First-principles data

r²SCAN run on tetragonal AsLiMn [P4/nmm] finished: manganese 3d occupation number per atom = 5.5, band center ε_3d − E_VBM of occupied Mn states = -3.08 eV, arsenic 4s occupation number per atom = 1.7, band center ε_4s − E_VBM of occupied As states = -10.89 eV, arsenic 4p occupation number per atom = 4.6, band center ε_4p − E_VBM of occupied As states = -2.71 eV
r²SCAN run on monoclinic Ni2SiY2 [C2/c] finished: yttrium 4d occupation number per atom = 2.2, occupied Y 4d band centre relative to E_F = -2.38 eV, nickel 3d occupation number per atom = 8.9, occupied Ni 3d band centre relative to E_F = -2.14 eV, silicon 3p occupation number per atom = 3.2, occupied Si 3p band centre relative to E_F = -3.27 eV
r²SCAN run on tetragonal AlGa2La3 [P4/mmm] finished: plasma energy ħω_p = 3.47 eV, √⟨v_F²⟩ = 5.88 ×10⁵ m/s, bulk resistivity × electron mean free path = 28.8 ×10⁻¹⁶ Ω m², lowest plasma frequency ω_p = 3.08 eV, plasma frequency along the direction where it is highest = 3.65 eV, ρλ product along the best axis = 26.3 ×10⁻¹⁶ Ω m²
r²SCAN run on CaNi2GeP [I4mm] finished: mean Bader charge on calcium atoms = 1.39 e, mean Bader charge on nickel atoms = -0.13 e, mean Bader charge on germanium atoms = -0.29 e, mean Bader charge on phosphorus atoms = -0.84 e
r2SCAN+rVV10 shifted to the HSE06 gap run on triclinic C5H9NO3S [P-1] finished: optical absorption edge at 1 μm⁻¹ (direct transitions only) = 3.88 eV, calculated absorption edge offset above E_g = 0.12 eV, optical absorption edge at 10 μm⁻¹ (direct transitions only) = 3.89 eV, α_dir(589 nm) = 0.00 per μm, ideal solar cell efficiency η (thickness L = 0.5 μm, direct absorption) = 0.1 %
r2SCAN+rVV10 run on tetragonal Ba4MnSb4 [P42/nmc], Mössbauer hyperfine parameters of 121Sb finished: isomer shift (IS) at the Sb site relative to InSb = 0.70 mm/s, Sb quadrupole interaction eQV_zz = 3.08 mm/s, electric field gradient (EFG) V_zz at antimony nuclei = -7.03 ×10²¹ V/m², Sb-site field-gradient asymmetry parameter = 0.79
r2SCAN+rVV10 run on orthorhombic ordered Rb0.5Li0.5PrS2 [Cmcm] finished: m_e* along a = 0.30 m0, electron effective mass along b = 0.77 m0, electron mass parallel to the c-axis = 1.9 m0
r²SCAN run on triclinic Au5GeIn4 [P1] finished: elastic stiffness constant C24 = -8.1 GPa, elastic stiffness constant C25 = -0.1 GPa, elastic stiffness constant C26 = 1.2 GPa, elastic stiffness constant C34 = 4.0 GPa, elastic stiffness constant C35 = 2.0 GPa, elastic stiffness constant C36 = -2.0 GPa